Computed values

| formula | symmetry | system | functional | remark | activation barrier for capture of a hole at charge -2, Marcus model [eV] |
|---|---|---|---|---|---|
| 4H-SiC | P6<sub>3</sub>mc | defect pair of magnesium on the silicon site and boron on the silicon site, Si_k–Si_k site pair, M(q = -1) = 2 μ_B, M(q = -2) = 1 μ_B | DD-r2SCAN | the spin is unsure; such barriers missed their lab check, and real ones can be far lower | 0.48 |